First-principles data

Crystal & Space group & Case & Functional & Remark & Result \\
\hline
Cu$_2$Ga$_2$ScY & P$\bar{3}$m1 & Zr substitutional on Sc, substituted fraction x = 1/6 & r²SCAN+SOC & - & density of states within about 0.4 eV of the Fermi level 0.488 states/eV per atom \\
AlCaPt(100) surface & Pnma & 10.6 Å thick & HSEsol & doubtful: it includes the strain energy of another functional's geometry & surface energy 1.33 J/m2 \\
CGe$_6$Si$_5$ & Pm & Bi substitutional on Ge (site 2 of 6), substituted fraction x = 1/12 & DFT-r2SCAN & - & density of states within about 0.4 eV of the Fermi level 0.123 states/eV per atom \\
Bi$_2$Ca$_3$Pd$_4$ & C2/m & - & HSEsol+SOC & - & calculated band gap 0.00 eV \\
Ca$_3$MgN & Pm$\bar{3}$m & Fe substitutional on Mg, substituted fraction x = 1/8 & DFT-PBEsol & - & density of states within about 0.4 eV of the Fermi level 0.767 states/eV per atom; spin polarisation near the Fermi level -12.44 %; net spin moment of the cell 2.794 μB; largest spin moment on one atom 3.130 μB \\
YPd2ZnGa2 & P-3m1 & (11-20) surface, 8.5 Å film & optPBE-vdW & doubtful: it includes the strain energy of another functional's geometry & surface energy 1.22 J/m2 \\
AgNi$_3$SbSn$_2$(010) surface & Cm & 10.3 Å thick & GAM & - & work function 4.33 eV \\
ScSeS & P-1 & - & PBEsol0 & - & calculated widest gap near the Fermi level 2.465 eV; calculated gap between filled and empty levels 2.465 eV \\
In4P3Sb & P1 & Te substituting for Sb, 1 in 4 & DFT-HSE06 & - & calculated widest gap near the Fermi level 0.533 eV; calculated gap between filled and empty levels 0.000 eV \\
Al$_3$CoRu$_2$(101) surface & P4/mmm & 11.1 Å thick & DFT-HSE06 & doubtful: it includes the strain energy of another functional's geometry & surface energy 2.76 J/m2 \\
MoS$_7$SeW$_3$ & Pm & neutral interstitial W, 24-atom supercell & MN12-SX & doubtful: the cells may differ in a second way, such as a distortion that only some of them made, so their differences needn't come from the stated change & calculated widest gap near the Fermi level 0.304 eV; calculated gap between filled and empty levels 0.000 eV \\
Ti2Te3 & C2/m & (010) surface, 7.5 Å film & TM & - & electron affinity 4.31 eV \\